Computed values

At the PET-OMat-S (machine-learned potential) level, CeLaCo2Si2 in P4mm (-0.5% biaxial strain in the (001) plane) shows a V/N of 19.2 A^3/atom.